At the optB88-vdW level, monoclinic In$_{2}$TiCl$_{6}$ (indium titanium chloride) (C2/m) (remark: without LO-TO splitting) shows a highest zone-center phonon frequency of 329 cm⁻¹. According to HSE06, rock-salt ZrO (Fm-3m) (remark: without LO-TO splitting) has a highest zone-center phonon frequency of 412 cm⁻¹. According to PBEsol, CoAl2Si (P63/mmc) (remark: without LO-TO splitting) has a highest zone-center phonon frequency of 416 cm⁻¹. At the PET-OMAD-S (machine-learned potential) level, rhombohedral B$_{4}$PBiSb$_{2}$ (R3m) (remark: without LO-TO splitting) shows a highest zone-center phonon frequency of 731 cm⁻¹.